When a Ra substitutional on Rb (site 1 of 2) in Rb2GeF6 in P6_3mc (1 in 8) is calculated with r²SCAN+D3(BJ), the net spin moment of the cell is 1 μB and the largest spin moment on one atom is 0.280 μB.

We ran r2SCAN on a C substitutional on Co (site 4 of 4) in Co11Fe in C2 (1 in 33) (remark: doubtful) and found that its net spin moment of the cell is 63.12 μB.

We ran MS1 on a B substitutional on P (site 4 of 4) in beta-ZnP2 in P2_1/c (1 in 16) (remark: doubtful: the moment doesn't fit the electron count, so bands are partly filled on this k-mesh) and found that its net spin moment of the cell is 1.11 μB and its largest spin moment on one atom is 0.175 μB.

We ran LDA on a neutral Po antisite on the Pb site in rock-salt PbPo (32-atom cell) (remark: doubtful) and found that its net spin moment of the cell is 0.374 μB and its largest spin moment on one atom is 0.085 μB.

We ran EV93 on a Zr substitutional on Ti (site 1 of 2) in Ti3Cu2O8 in C2/m (1 in 6) (remark: not the ground state) and found that its net spin moment of the cell is 3.995 μB and its largest spin moment on one atom is 0.610 μB.

When a Nb substitutional on Bi (site 2 of 2) in GeBi4Te7 in P-3m1 (1 in 12) is calculated with r²SCAN+rVV10, the net spin moment of the cell is 2 μB and the largest spin moment on one atom is 1.599 μB.

We ran PBEsol on a neutral Tl vacancy defect in Tl2LiSbCl6 in C2/m (30-atom cell) and found that its net spin moment of the cell is 1 μB and its largest spin moment on one atom is 0.189 μB.

We ran TASK on a Tl substitutional on Sn in SnRbCl3 in R-3 (12.5% Tl) and found that its net spin moment of the cell is 1 μB and its largest spin moment on one atom is 0.082 μB.

When a neutral O vacancy defect (site 1 of 3) in α-CuSr2B2O6 (44-atom cell) is calculated with PBEsol, the net spin moment of the cell is 2 μB and the largest spin moment on one atom is 0.583 μB.

When a Ti substitutional on Bi in InBiBa2Se5 in Cmc2_1 (16.7% Ti) is calculated with PBEsol (remark: doubtful: the moment doesn't fit the electron count, so bands are partly filled on this k-mesh), the net spin moment of the cell is 0.750 μB and the largest spin moment on one atom is 0.539 μB.

When a Cl substitutional on O (site 1 of 2) in ScGe2TaO8 in I-4m2 (1 in 32) is calculated with r²SCAN+D3(BJ), the net spin moment of the cell is 1 μB and the largest spin moment on one atom is 0.128 μB.

We ran r2SCAN on a Hg substitutional on Al in AlCrF6 in P-31c (1 in 6) and found that its net spin moment of the cell is 17 μB and its largest spin moment on one atom is 2.386 μB.

When a neutral Sr vacancy (3-fold site) in Sr4N2HBr in R-3m (32-atom cell) is calculated with MGGAC, the net spin moment of the cell is 1.968 μB and the largest spin moment on one atom is 0.458 μB.

When V substituting for W in Ba2WO5 in Pnma (1 in 4) is calculated with PBEsol, the net spin moment of the cell is 1 μB and the largest spin moment on one atom is 0.244 μB.

We ran PBEsol on a Sb substitutional on Ti in Ti2LaKO6 in P4/mmm (1 in 8) (remark: doubtful: two programs disagree under PBEsol) and found that its net spin moment of the cell is 0.450 μB.

We ran r2SCAN on a neutral Ta vacancy defect in Ta2ZnN4 in Fd-3m (28-atom cell) (remark: doubtful: the moment doesn't fit the electron count, so bands are partly filled on this k-mesh) and found that its net spin moment of the cell is 3.243 μB and its largest spin moment on one atom is 0.538 μB.

We ran LAK on a Bi substitutional on S in CsHS in I4/m (1 in 8) and found that its net spin moment of the cell is 1 μB and its largest spin moment on one atom is 0.562 μB.

We ran HSE06 on a neutral Ti antisite on the vanadium site (site 2 of 2) in V2TaTiO6 in R3 (40-atom cell) (remark: doubtful) and found that its net spin moment of the cell is 15 μB and its largest spin moment on one atom is 2.529 μB.

When Cd substituting for Ti in tetragonal SrTiO3 in I4/mcm (1 in 8) is calculated with PBEsol (remark: doubtful: the cell isn't fully relaxed), the net spin moment of the cell is 0.486 μB and the largest spin moment on one atom is 0.032 μB.

We ran LDA on Sr2Ba4O5N in C2/c (far pair) and found that its net spin moment of the cell is 2 μB and its largest spin moment on one atom is 0.525 μB.

When Au substituting for Si in β-Si3N4 in P63/m (1 in 18) is calculated with HSE06 (remark: doubtful: two programs disagree under PBEsol), the net spin moment of the cell is 1 μB and the largest spin moment on one atom is 0.252 μB.

When a Sn substitutional on Ir (site 2 of 4) in monoclinic IrBaO3 in C2/m (1 in 6) is calculated with HSE06, the net spin moment of the cell is 3 μB and the largest spin moment on one atom is 0.544 μB.

When La substituting for Mo in MgMoN2 in P63/mmc (1 in 8) is calculated with PBEsol+U (remark: doubtful), the net spin moment of the cell is 2.92 μB.

When Hg substituting for In (site 3 of 4) in In2AlPSb2 in P3m1 (1 in 16) is calculated with r2SCAN (remark: doubtful: the moment doesn't fit the electron count, so bands are partly filled on this k-mesh), the net spin moment of the cell is 0.615 μB and the largest spin moment on one atom is 0.081 μB.

When a Mg substitutional on Ni in hexagonal perovskite NiBaO3 (1 in 6) is calculated with vdW-DF, the net spin moment of the cell is 2 μB and the largest spin moment on one atom is 0.210 μB.

We ran r²SCAN+rVV10 on a Cl substitutional on S (site 3 of 3) in AlLa3MgS7 in P6_3 (1 in 14) (remark: doubtful) and found that its net spin moment of the cell is 0.325 μB and its largest spin moment on one atom is 0.031 μB.

We ran PBEsol on an I substitutional on S (next to 3 Zr) in ZrHfSSe3 in P3m1 (1 in 6) (remark: doubtful) and found that its net spin moment of the cell is 0.000 μB and its largest spin moment on one atom is 0.000 μB.

We ran PBEsol on an As substitutional on Se in Pb4S3Se in P-1 (1 in 4) (remark: doubtful) and found that its net spin moment of the cell is 0.123 μB and its largest spin moment on one atom is 0.026 μB.

We ran PBEsol on Cr substituting for In in CuAu-ordered CuInS2 in P-4m2 (1 in 8) and found that its net spin moment of the cell is 2.926 μB and its largest spin moment on one atom is 2.713 μB.

We ran r²SCAN+D3(BJ) on a neutral N vacancy defect (site 3 of 4) in AlB6N7 in C2 (56-atom cell) and found that its net spin moment of the cell is 1 μB and its largest spin moment on one atom is 0.100 μB.

We ran PBEsol on an O substitutional on F in LiF in I4/mmm (under -1.6% of biaxial strain in the (001) plane, 25% O) and found that its net spin moment of the cell is 1 μB and its largest spin moment on one atom is 0.679 μB.

We ran r2SCAN on a N substitutional on O (site 1 of 3) in Zn2CdO3 in Cc (1 in 18) and found that its net spin moment of the cell is 1 μB and its largest spin moment on one atom is 0.532 μB.